At the rev-vdW-DF2 level, CH3C(CH3)CH3* → CH3C(CH2)CH3* + H* on Ru(10-11) shows a breaking C-H bond distance at the TS of 1.42 Å, a modulus of the imaginary harmonic frequency of the transition structure on a rigid slab of 604 cm^-1, a net Bader charge on the adsorbate in the activated complex of -0.11 e and a zero-point energy contribution to the forward activation barrier of -0.11 eV. At the optB88-vdW//r2SCAN+rVV10 level, the reaction HfCp2Cl2 → Hf(C5H5)2Cl* + Cl* (opening one of the surface's Si-Si bonds; HfCp2Cl2 = dichlorobis(cyclopentadienyl)hafnium) on H-terminated Si(100)-(2×1), one H per surface dimer atom (1.18 nm² of surface per supercell) (remark: r2SCAN+rVV10 missed its lab check on barriers; a lower path may exist; the saddle may be that of another motion) shows an Ea from the adsorbed state of 2.10 eV and a ΔETS (vs. separated reactants) of 1.36 eV. According to LAK on r2SCAN geometries, an In atom (neighbours O at 2.10, 2.16, 2.17, 2.20, 2.25 and 2.39 Å; nearest metal In at 3.01 Å; 2.65 Å from the defect) at interstitial H (charge 0; as H on metal; nearest metals Zn at 1.7 Å, In at 2.2 Å, Zn at 2.3 Å, In at 2.6 Å and Zn at 2.9 Å) in amorphous In-Zn-O with In:Zn = 1:1 (remark: a learned potential made the glass; the structure isn't a minimum in HSE06; this form is never the stable one in HSE06) has a Ns↑ − Ns↓ in the atom's PAW sphere of -0.003 electrons, a p-orbital spin population in the atom's PAW sphere of -0.004 electrons and a d component of the site-projected spin magnetisation (PAW sphere) of 0.000 electrons. At the DFT-PBEsol level, P on B's site in BN (space group F-43m) (neutral) (remark: from a small supercell, whose images affect the defect strongly) shows a distance between P and its nearest N neighbour of 1.66 Å, a P–N stretching force constant for the nearest N atom of 23.4 eV/Å², a 2nd to 3rd shortest P–N interatomic distance of 1.67 Å, a k_stretch(P–N) for the 2nd–3rd closest N atoms to P of 20.9 eV/Å², a d(P–N) for the 4th nearest N atom of 1.84 Å and a bond-stretching force constant k between P and its 4th closest N atom of 3.3 eV/Å². At the PBEsol on rescaled r2SCAN geometries level, (111) cleavage with Re replacing Al atoms at the fracture plane in aluminum (space group Fm-3m) (1 Re per 4 primitive in-plane unit cells (planar density 3.63 × 10¹⁴ cm⁻²), electrically neutral cell, fracture plane between layers initially 2.30 Å apart) (remark: not checked against measurements) shows a relaxed cleavage energy (sum over both faces) of 2.36 J/m^2. According to DFT-r2SCAN, an O atom (bonded to 2 In and 1 Zn; 2.66 Å from the defect) at interstitial H (charge -1; as H on metal; nearest metals Zn at 1.6 Å, Zn at 1.7 Å, Ga at 2.7 Å, In at 2.9 Å and In at 3.3 Å) in a-InGaZnO4 model prepared by cooling at 3 K/ps (remark: such values missed their lab check; a learned potential made the glass; usually not the lowest form at this charge) has a ¹⁷O C_Q of 4.74 MHz and a η (EFG) of 0.21. According to r2SCAN+rVV10, a fully strained (unrelaxed in-plane) epitaxial Nb layer on Ag(111) (remark: this method missed its lab check on wetting) has an incremental formation energy per atom of layer 1 vs. unstrained bulk metal (negative values indicate wetting) of 1.17 eV, a film growth energy per atom for monolayer 2, referenced to the relaxed bulk metal of -0.07 eV, a film growth energy per atom for monolayer 3, referenced to the relaxed bulk metal of 0.13 eV, an energy per unit area to cover the bare substrate with one monolayer taken from the bulk metal of 2.61 J/m^2, an Eb(1 ML) = (E_slab + N E_atom − EML/slab)/N of 5.59 eV and an energy per atom for the first ML to go subsurface, under the outermost substrate layer of -0.49 eV. At the RPBE//rev-vdW-DF2 level, the surface reaction HCOOH_ads → HCOO_ads + H_ads on Mo(110) with 8.9 × 10¹⁴ cm⁻² of preadsorbed Cl (slab area 1.12 × 10⁻¹⁴ cm² per cell) (remark: the layer rearranges into a higher form than its reference, and a lower one may exist) shows a forward activation barrier from the adsorbed reactant of 1.38 eV and a reverse Ea relative to isolated adsorbed products of 0.54 eV.